First-principles data

crystal & case & functional & remark & result \\
\hline
indium gallium oxide (amorphous, 1 In per 2 Ga) & In atom (bonded to 7 O; 3.56 Å from the defect) at an O vacancy (charge +2; the missing O was bonded to 2 Ga; nearest metals Ga at 2.2 Å, Ga at 2.7 Å, Ga at 2.9 Å, In at 3.4 Å and In at 3.5 Å) & r²SCAN & not checked against measurements; a learned potential made the glass; without the cell's charged background, about 0.2 eV higher per unit of positive charge; with the core hole its sign may differ & initial-state ΔBE(In 1s) vs. the In mean in the defect-free film 0.07 eV; initial-state contribution to the In 1s binding energy shift, referenced to the same atom with no defect present 0.18 eV \\
indium gallium oxide (amorphous, 3 In per 1 Ga) & In atom (neighbours O at 2.07, 2.12, 2.17, 2.28, 2.29 and 2.39 Å; nearest metal In at 3.20 Å), undefected host, quenched structure no. 8 & r²SCAN & not checked against measurements; a learned potential made the glass & initial-state ΔBE(In 1s) vs. the In mean in the defect-free film -0.19 eV \\
low-density amorphous InGaZnO$_{4}$ (5.53 g/cm³) & In atom (bonded to 4 O and 1 H; to 5 O without the defect; 1.92 Å from the defect) at an O vacancy with one H 3.2 Å away (charge -1; as H on metal; the missing O was bonded to 3 In and 1 Ga; the metals nearest to the vacant site are Zn at 1.4 Å, In at 1.8 Å, In at 2.3 Å, Ga at 3.0 Å and Ga at 3.5 Å) & r²SCAN & not checked against measurements; a learned potential made the glass; metals trap two of the electrons, and in HSE06 such forms are almost never as stable as charge +1; includes a lasting rearrangement of the glass; without the cell's charged background, about 0.2 eV higher per unit of positive charge; with the core hole its sign may differ & initial-state ΔBE(In 1s) vs. the In mean in the defect-free film 0.30 eV; initial-state contribution to the In 1s binding energy shift, referenced to the same atom with no defect present 0.55 eV \\
amorphous In-Zn oxide (In:Zn = 2:1) & In atom (bonded to 6 O; 3.04 Å from the defect) at interstitial H (charge -1; as a hydroxyl; nearest metals Zn at 2.4 Å, In at 2.5 Å, Zn at 2.8 Å, Zn at 2.8 Å and Zn at 2.9 Å) & r²SCAN & not checked against measurements; a learned potential made the glass; it may ionize in a larger cell; metals trap two of the electrons, and in HSE06 such forms are almost never as stable as charge +1; includes a lasting rearrangement of the glass; without the cell's charged background, about 0.2 eV higher per unit of positive charge; with the core hole its sign may differ & initial-state ΔBE(In 1s) vs. the In mean in the defect-free film -0.04 eV; initial-state contribution to the In 1s binding energy shift, referenced to the same atom with no defect present -0.14 eV \\
amorphous In-Ga-Zn oxide (In:Ga:Zn = 3:2:1) & In atom (bonded to 5 O; 3.42 Å from the defect) at interstitial H (charge +1; as a hydroxyl; nearest metals Ga at 2.4 Å, Zn at 2.7 Å, In at 2.7 Å, Ga at 2.8 Å and In at 3.2 Å) & r²SCAN & not checked against measurements; a learned potential made the glass; without the cell's charged background, about 0.2 eV higher per unit of positive charge; with the core hole its sign may differ & initial-state ΔBE(In 1s) vs. the In mean in the defect-free film 0.17 eV; initial-state contribution to the In 1s binding energy shift, referenced to the same atom with no defect present -0.01 eV \\
amorphous In-Ga-Zn oxide (In:Ga:Zn = 4:1:1) & In atom (neighbours O at 2.05, 2.15, 2.33, 2.40 and 2.52 Å; H at 1.77 Å; nearest metal Zn at 3.18 Å; 1.77 Å from the defect) at an O vacancy holding one H (charge -1; as H on metal; the missing O was bonded to 2 In, 1 Ga and 1 Zn; nearest metals Zn at 2.0 Å, In at 2.2 Å, In at 2.3 Å, Ga at 2.5 Å and Ga at 3.3 Å) & r²SCAN & not checked against measurements; a learned potential made the glass; it may ionize in a larger cell; metals trap two of the electrons, and in HSE06 such forms are almost never as stable as charge +1; without the cell's charged background, about 0.2 eV higher per unit of positive charge; with the core hole its sign may differ & initial-state ΔBE(In 1s) vs. the In mean in the defect-free film -0.08 eV; initial-state contribution to the In 1s binding energy shift, referenced to the same atom with no defect present -0.21 eV \\
amorphous 3:1:1 indium-gallium-zinc oxide & In atom (bonded to 5 O and 1 H; to 6 O without the defect; 2.00 Å from the defect) at interstitial H (charge -1; as H on metal; nearest metals In at 1.9 Å, In at 2.0 Å, Zn at 2.7 Å, Ga at 2.9 Å and In at 3.4 Å) & r²SCAN & not checked against measurements; a learned potential made the glass; usually not the lowest form at this charge; without the cell's charged background, about 0.2 eV higher per unit of positive charge; with the core hole its sign may differ & initial-state ΔBE(In 1s) vs. the In mean in the defect-free film -0.07 eV; initial-state contribution to the In 1s binding energy shift, referenced to the same atom with no defect present 0.21 eV \\
amorphous 10:1:1 indium-gallium-zinc oxide & In atom (bonded to 5 O; 3.24 Å from the defect) at interstitial H (charge +1; as a hydroxyl; nearest metals In at 2.7 Å, In at 2.7 Å, In at 2.7 Å, In at 3.2 Å and In at 3.2 Å) & r²SCAN & not checked against measurements; a learned potential made the glass; the structure isn't a minimum in HSE06; without the cell's charged background, about 0.2 eV higher per unit of positive charge; with the core hole its sign may differ & initial-state ΔBE(In 1s) vs. the In mean in the defect-free film -0.04 eV; initial-state contribution to the In 1s binding energy shift, referenced to the same atom with no defect present 0.13 eV \\
amorphous In-Ga oxide (In:Ga = 1:1) & In atom (bonded to 4 O; to 5 O without the defect; 3.70 Å from the defect) at an O vacancy (charge 0; the missing O was bonded to 1 In and 2 Ga; nearest metals In at 1.3 Å, Ga at 1.6 Å, In at 3.5 Å, Ga at 3.5 Å and Ga at 3.5 Å) & r²SCAN & not checked against measurements; a learned potential made the glass; includes a lasting rearrangement of the glass; with the core hole its sign may differ & initial-state ΔBE(In 1s) vs. the In mean in the defect-free film 0.56 eV; initial-state contribution to the In 1s binding energy shift, referenced to the same atom with no defect present 0.05 eV \\
amorphous 5:1:6 indium-gallium-zinc oxide & In atom (bonded to 6 O; 3.77 Å from the defect) at interstitial H (charge -1; as H on metal; nearest metals In at 1.8 Å, In at 1.9 Å, In at 2.8 Å, Ga at 3.1 Å and In at 3.5 Å) & r²SCAN & not checked against measurements; a learned potential made the glass; usually not the lowest form at this charge; includes a lasting rearrangement of the glass; without the cell's charged background, about 0.2 eV higher per unit of positive charge; with the core hole its sign may differ & initial-state ΔBE(In 1s) vs. the In mean in the defect-free film -0.35 eV; initial-state contribution to the In 1s binding energy shift, referenced to the same atom with no defect present 0.03 eV \\
indium gallium oxide (amorphous, 2 In per 1 Ga) & In atom (with a share of the trapped electrons; neighbours O at 2.15, 2.16, 2.21, 2.29 and 2.50 Å; nearest metal In at 3.01 Å; 2.0 Å from the defect) at an O vacancy (charge 0; the missing O was bonded to 3 In and 1 Ga; nearest metals In at 2.0 Å, In at 2.1 Å, In at 2.1 Å, Ga at 2.3 Å and Ga at 4.0 Å) & r²SCAN & not checked against measurements; a learned potential made the glass; it may ionize in a larger cell; with the core hole its sign may differ & initial-state ΔBE(In 1s) vs. the In mean in the defect-free film 0.20 eV; initial-state contribution to the In 1s binding energy shift, referenced to the same atom with no defect present 0.40 eV \\
indium zinc oxide (amorphous, 1 In per 3 Zn) & In atom (bonded to 6 O; 3.99 Å from the defect) at interstitial H (charge -1; as H on metal; nearest metals Zn at 1.6 Å, Zn at 1.7 Å, Zn at 2.7 Å, In at 2.9 Å and Zn at 3.2 Å) & r²SCAN & not checked against measurements; a learned potential made the glass; usually not the lowest form at this charge; includes a lasting rearrangement of the glass; without the cell's charged background, about 0.2 eV higher per unit of positive charge; with the core hole its sign may differ & initial-state ΔBE(In 1s) vs. the In mean in the defect-free film -0.36 eV; initial-state contribution to the In 1s binding energy shift, referenced to the same atom with no defect present -0.07 eV \\